Simulation summary

Within SevenNet-l3i5 (machine-learned potential), the Co-Mo compound Co5Mo3 in P4/mmm (remark: not the ground state; doubtful: it relaxed to a cell whose proportions differ from the given one's by over 8%) is found to have a volume of 12.7 Å3/atom.